Calculated properties

a-InGaZnO<sub>4</sub> (6.9 OH/nm²), adsorbed product of the step O-AlEt2* + H2O → O-AlEt(OH)* + C2H6 (earlier: AlEt3 monomer binds at O-H and loses Et as C2H6), coverage = 0.86/nm2; r2SCAN on r2SCAN+rVV10 geometries (remark: one small patch, and a learned potential made the glass; the surface is metastable, as it has a lower form; the product may have lower forms); ΔE<sub>vac</sub> relative to the adsorbate-free surface 0.48 eV
hydroxylated (101) face of α-cristobalite SiO<sub>2</sub> with 4.9 OH nm⁻² present as single silanols, band of the symmetric N-H stretch of NH2 bonded to Hf (one mode per cell) at the reacting site after the step O-HfBr3* + NH3 → O-HfBr2(NH2)* + HBr (earlier: HfBr4 binds at O-H and loses Br as HBr), 1.6 nm² surface cell; HSE06-D3(BJ) (remark: such values missed their lab check in r2SCAN+rVV10; the product may have lower forms); harmonic frequency 3527 1/cm
indium(III) antimonide (InSb), Pd substituting for In; r2SCAN+rVV10; Q<sub>Bader</sub>(Pd), q = 0 -0.42 e
trigonal diniobium nitride (Nb<sub>2</sub>N) [P-31m, No. 162], vacancy-mediated migration of Ca, substituting for Nb, as a complex with a vacant Nb site; optB86b-vdW on r2SCAN geometries (remark: not checked against measurements); vacancy–solute binding energy, positive for attraction 0.32 eV
CH<sub>3</sub> adsorbate on Ir(100); rev-vdW-DF2 (remark: this method missed its lab check); adsorption energy (negative values indicate binding) -2.37 eV; formation energy (reference species: CH<sub>4</sub>(g), H<sub>2</sub>(g)) 0.09 eV
amorphous gallium zinc oxide with an atomic Ga:Zn ratio of 1:1, O atom (bonded to 1 Ga and 3 Zn; 3.08 Å from the defect) at interstitial H (charge -1; as a hydroxyl; nearest metals Ga at 2.3 Å, Zn at 2.4 Å, Zn at 2.6 Å, Zn at 2.7 Å and Zn at 2.9 Å); r2SCAN meta-GGA (remark: such values missed their lab check; a learned potential made the glass; metals trap two of the electrons; the sign means little, as η is near 1); oxygen-17 quadrupolar coupling C_Q -1.69 MHz; quadrupolar asymmetry parameter η<sub>Q</sub> 0.97
2H-stacked WSe<sub>2</sub> (P63/mmc) in which rhenium substitutes for 3.12% of the tungsten atoms (impurity density 5.0×10²⁰ cm⁻³), bulk layered crystal, periodic neutral dopants, undoped r2SCAN+rVV10 lattice, site symmetry mm2, no SOC; TASK on r2SCAN+rVV10 geometries (remark: not checked against measurements; another form is close in energy, and other methods may prefer it); host-core-aligned shift of the valence band maximum (VBM) with doping -0.023 eV; Bloch spectral weight of the VB edge 98 %; Re character at the top of the valence band 2.6 %; exchange splitting of the valence band maximum (minority minus majority spin) 0.029 eV; ΔE<sub>CBM</sub> (doped minus undoped, host cores aligned) -0.023 eV; spectral weight P<sub>Km</sub>(k) of the conduction band edge state 67 %
alpha-calcium fluoride, Y substituting for Ca neighboring a F interstitial, ground-state structure at each charge state q; HSE06 hybrid DFT (remark: not checked against measurements); minimum principal component of the elastic dipole tensor for q = 0 (positive = expansive) 1.7 eV; intermediate eigenvalue of the elastic dipole tensor in charge state 0 (positive for lattice expansion) 2.0 eV; elastic dipole tensor, max. principal value (q = 0, > 0 for expansion) 2.0 eV
gallium(III) phosphide (GaP), Mg substituting for Ga neighboring a P vacancy defect, charge -3, spin 1/2, about Cs symmetry, nucleus: P with 4 Ga at 2.35 to 2.45 Å, 2.45 Å from the atom with the most spin, mean of 2 alike; r2SCAN on HSE06 geometries (remark: the isotropic part lacks core polarization); ³¹P isotropic hyperfine interaction a<sub>iso</sub> 22.9 MHz; b(³¹P) (A∥ = a + 2b) 3.23 MHz
m-phase ZrO<sub>2</sub> (P21/c) containing gallium at 9.38% and vanadium at 9.38% of all cations, no applied stress, one SQS realization with cell contents Zr<sub>26</sub>Ga<sub>3</sub>V<sub>3</sub>O<sub>64</sub>; r2SCAN+rVV10; mean Ga charge state from Bader partitioning, positive for electron loss 2.01 e; mean Zr charge state from Bader partitioning, positive for electron loss 2.68 e; mean V charge state from Bader partitioning, positive for electron loss 2.36 e; mean O charge state from Bader partitioning, positive for electron loss -1.29 e
tetragonal niobium trialuminide (NbAl<sub>3</sub>) [I4/mmm, No. 139], tI8 D0₂₂, stretched along [101] under uniaxial stress; r2SCAN meta-GGA; d<sub>min</sub>(Nb–Al) at peak stress (neighbor pairs of the unstrained lattice) 2.72 angstrom; d<sub>max</sub>(Nb–Al) at peak stress over pairs that are neighbors at zero strain 3.45 angstrom; shortest Al–Al bond length at peak stress among bonds present in the unstrained crystal 2.66 angstrom; max. Al-Al interatomic distance at max. stress (zero-strain neighbor list) 3.33 angstrom
amorphous In-Ga-Zn oxide (In:Ga:Zn = 1:2:1), defect-free; HSE06 on r2SCAN geometries (remark: such values missed their lab check; a learned potential made the glass); mean ¹⁷O QCC magnitude (C_Q, average of 8 quenched configurations) 4.29 MHz; mean absolute ¹⁷O quadrupolar coupling constant C_Q (minimum of 8 quenched samples) 4.10 MHz; highest per-sample mean magnitude of the ¹⁷O nuclear quadrupole coupling constant C_Q across 8 quenched samples 4.52 MHz; 1σ scatter of the mean quadrupole coupling constant magnitude C_Q of ¹⁷O over 8 quenched samples 0.16 MHz; average absolute ⁶⁷Zn quadrupole coupling constant C_Q over 8 quenched models 23.2 MHz; mean size of the quadrupole coupling C_Q of ⁶⁷Zn, lowest of 8 quenched samples 18.4 MHz
ferroelectric lithium tantalate [R3c, No. 161], Pt at an interstitial site; HSE06 hybrid DFT (remark: a lower state may be missing; spin-orbit coupling matters here, and is left out; less sure for a partly filled d or f shell; the host's gap is unsure; the guest may have taken a host atom's site; this method missed its lab check); E(+2/+4) - E<sub>VBM</sub> 3.18 eV; E<sub>CBM</sub> - E(+2/+4) 2.25 eV; E(0/+2) - E<sub>VBM</sub> 3.42 eV; E<sub>CBM</sub> - E(0/+2) 2.01 eV
reaction Ru(CH3C(O)CC(CH3)O)(acac)* → Ru(acac)* + CH3C(O)CC(CH3)O* on Al-terminated RuAl(100), acac: acetylacetonate; harmonic transition-state theory on rev-vdW-DF2 (remark: this method missed its lab check on barriers); log10 of the forward rate coefficient in s⁻¹ at 200 °C 0.2; log10 of the forward rate coefficient in s⁻¹ at 300 °C 2.6; log10 of the forward rate coefficient in s⁻¹ at 400 °C 4.3; log10 of the reverse rate constant in s⁻¹ at 300 °C, per site at unit coverages 5.9
amorphous In-Zn oxide (In:Zn = 2:1), Zn atom (bonded to 4 O; 2.42 Å from the defect) at an O vacancy holding two H (charge +2; as one H on metal and a hydroxyl; the missing O was bonded to 4 In; nearest metals In at 1.9 Å, In at 2.4 Å, In at 2.5 Å, In at 2.9 Å and Zn at 3.5 Å); HSE06 on r2SCAN geometries (remark: such values missed their lab check; a learned potential made the glass); C_Q(⁶⁷Zn) 18.7 MHz
amorphous HfO2 on monolayer WS2, O atom (bonded to 1 O at 1.44 Å and 1 Hf at 2.02 Å with an angle of 107°; 0.0 Å from the defect's centre; 2.5 Å into the amorphous HfO2 from the interface) at an O dangling bond (backed by one Hf) (charge +1; 2.5 Å into the amorphous HfO2 from the interface) in a stack; HSE06 on HSE06+D3(BJ) geometries (remark: one small model of the interface; atoms move off their sites); q<sub>IAO</sub>(O) in the ground state -0.44 e
gas-phase protolysis SiH(N(CH3)2)3 + HCOOH → SiH(N(CH3)2)2(OCHO) + HN(CH3)2; ωB97X-D3(BJ); d(Si–O) of the new bond in the first product 1.71 angstrom; Si-O Mayer BO (bond formed, product 1) 0.98; Hirshfeld partial charge on the Si atom of the first product 0.46 e; distance between the newly bonded H and N atoms in the second product 1.01 angstrom; Mayer bond index for the H-N bond formed in the second product 0.98
•N≡Ga2Al dangling bond with an added H, near the interface of Si<sub>3</sub>N<sub>4</sub> on polar-face Al<sub>0.25</sub>Ga<sub>0.75</sub>N, interface 2 (Si<sub>3</sub>N<sub>4</sub> on N-polar Al<sub>0.25</sub>Ga<sub>0.75</sub>N(000-1)), 1.1 Å into the Al<sub>0.25</sub>Ga<sub>0.75</sub>N; r2SCAN meta-GGA (remark: one site in one model; a lower structure may be missing; not checked against measurements); reaction energy ΔE of passivation by atom exchange with H<sub>2</sub> molecules, for a Fermi level in the middle of the Al<sub>0.25</sub>Ga<sub>0.75</sub>N band gap (ΔE < 0 if exothermic) -2.11 eV
(001) facet of CuCl<sub>2</sub>, reaction Cu(PF3)* + 2 Cl* → Cu vacancy + CuCl2(PF3)(g) at a top Cu atom (originally bonded to 4 Cl), 1.67 nm² supercell; rev-vdW-DF2//r2SCAN+rVV10 (remark: not checked against measurements; a lower magnetic state may exist; a state may be metastable; its electronic state is in doubt); energy change on desorption of the etch product 1.85 eV
amorphous Ga-Zn oxide (Ga:Zn = 2:1), O atom (bonded to 2 Ga and 1 Zn; 3.49 Å from the defect) at interstitial H (charge -1; as a hydroxyl; nearest metals Ga at 2.5 Å, Zn at 2.5 Å, Zn at 2.5 Å, Ga at 3.0 Å and Ga at 3.0 Å); HSE06 on r2SCAN geometries (remark: such values missed their lab check; a learned potential made the glass; metals trap two of the electrons; includes a lasting rearrangement of the glass); oxygen-17 quadrupolar coupling C_Q 3.47 MHz
Al(CH<sub>3</sub>)<sub>2</sub>Cl + CH<sub>3</sub>CH<sub>2</sub>OH → Al(CH<sub>3</sub>CH<sub>2</sub>O)(CH<sub>3</sub>)Cl + CH<sub>4</sub> protolysis transition state in the gas phase, on the singlet potential energy surface; ωB97X-D3(BJ); incipient H–C bond distance 1.46 angstrom; Mayer bond order of the incipient H···C bond 0.40
rutile stannic oxide, Zn substituting for Sn, N↑ − N↓ equivalent to 1 μB at q = -1 and 0 μB at q = -2; r2SCAN meta-GGA (remark: from an extrapolated curve; such values missed their lab check); Franck–Condon relaxation energy in charge state -1 after a vertical transition from charge state -2 0.43 eV; S (q = -1, from the q = -2 geometry) 7.6
the gas-phase ligand exchange NbBr5 + BCl3 → NbBr4Cl + BBrCl2; ωB97X-D3(BJ); ΔS<sub>rxn</sub> at 298 K and 1 bar 16.6 J/(mol K); ZPE contribution to the enthalpy of reaction -0.2 kJ mol⁻¹
hydrogenated amorphous silicon carbon nitride (SiCN:H) with 21 at.% H (model composition Si<sub>46</sub>N<sub>32</sub>C<sub>26</sub>H<sub>28</sub>), one Xe atom, at one cell's bottleneck, in a ring of 11 Si, 4 C and 7 N atoms, centred 1.66 Å from the nearest atom of the undisturbed glass, closest contact Xe to H 2.37 Å; PBE0-D3(BJ) on r2SCAN+rVV10 geometries (remark: not checked against measurements; the glass is a bond-switching model; counted from a lower form of the glass); permeation energy barrier ΔE<sub>perm</sub> (top of the easiest pathway through the glass, with the free gas as zero) 3.32 eV; percolation barrier for diffusion through the glass, measured from the deepest site 3.79 eV
protolytic ligand substitution of MoBr<sub>4</sub>(g) with CH<sub>3</sub>CH(CH<sub>3</sub>)OH(g) that produces Mo(CH<sub>3</sub>CH(CH<sub>3</sub>)O)Br<sub>3</sub>(g) and releases HBr(g); ωB97X-D3(BJ); length of the reacting Mo–Br bond in the first reactant 2.36 angstrom; Mayer bond order of the reacting Mo-Br bond in the first reactant 1.17; net charge on the Mo atom in reactant 1 by Hirshfeld partitioning 0.49 e; H–O interatomic distance for the bond undergoing reaction in the second reactant 0.96 angstrom; MBO of the reacting H–O bond in reactant 2 0.98
tetragonal magnesium fluoride, Pt at an interstitial site; DD-RSH-CAM (remark: a lower state may be missing; spin-orbit coupling matters here, and is left out; less sure for a partly filled d or f shell; the host's gap may be too wide; this method missed its lab check); E(-2/0) - E<sub>VBM</sub> 11.02 eV; E<sub>CBM</sub> - E(-2/0) 3.19 eV
the gas-phase ligand exchange WOF4 + SiCl4 → WOClF3 + SiCl3F; CCSD(T)//ωB97X-D3(BJ) (remark: not checked against measurements); reaction enthalpy ΔH<sub>r</sub> (298 K) -31.2 kJ mol⁻¹
interstitial O near a-SiO<sub>2</sub> on a-InGaZnO<sub>4</sub>, model 2, amorphous InGaZnO<sub>4</sub> layer, 5.2 Å away from interface 2, bonded to 1 oxygen when the charge is +2, and to 1 silicon and 2 zinc when it is -2, Fermi level at the top of the valence band of amorphous InGaZnO<sub>4</sub>, with respect to O<sub>2</sub> molecules; HSE06 hybrid DFT (remark: one site in one model; the defect moves or rebonds away from this site; not checked against measurements); E<sub>f</sub> (q = 0) 1.25 eV
GaF<sub>3</sub> (01-12) with one GaF<sub>3</sub> unit added, reaction Ga(NH3)* + NH3(g) → Ga(NH3)2* at the added Ga atom (originally bonded to 6 F), 2.01 nm² supercell; RPBE//r2SCAN+rVV10 (remark: not checked against measurements; a state may be metastable); reaction energy of the ligand's uptake -0.99 eV
corundum (aluminium oxide), Cl substituting for O neighboring Ge substituting for Al, spin-1/2 center with charge -1 and roughly C1 symmetry; DD-PBE0 on HSE06 geometries; net unpaired spin on all aluminum atoms combined 0.09 electrons; net unpaired spin on all chlorine atoms combined 0.06 electrons; net unpaired spin on all germanium atoms combined 0.55 electrons; net unpaired spin on all oxygen atoms combined 0.31 electrons
monoclinic hafnium dioxide, Nb substituting for Hf neighboring Si substituting for Hf, charge -2, spin 1/2, about C1 symmetry, nucleus: O with 1 Si at 1.65 Å, 1 Hf at 2.11 Å and 1 Nb at 2.16 Å, 2.16 Å from the atom with the most spin; r2SCAN on HSE06 geometries (remark: may be spin-contaminated); nuclear quadrupole coupling constant of ¹⁷O -3.11 MHz; Voronoi spin population of the atom 0.018 electrons
Cd-doped 3C-SiC (F-43m) with 6.25% of the Si sites substituted (3.0×10²¹ cm⁻³), periodic dopants in charge state q = 0, undoped lattice parameters from r2SCAN, w/o SOC; HSE06 on r2SCAN geometries (remark: not checked against measurements; its carriers are neither clearly free nor bound; the valence band edge is ill-defined); calculated average energy above E<sub>V</sub> of the second-lowest minority-spin defect band in the gap 1.02 eV; calculated minimum of the second-lowest minority-spin dopant-induced band in the gap relative to the valence band maximum 0.86 eV; calculated upper edge of the second-lowest minority-channel impurity band within the gap, above the valence-band edge 1.24 eV; filling of the second-lowest minority-spin impurity band in the gap 3 %; Cd character of the second-lowest minority-spin in-gap impurity band 19 %; contribution from atoms neighbouring the Cd impurity to the second-lowest-lying minority-spin defect band in the gap 40 %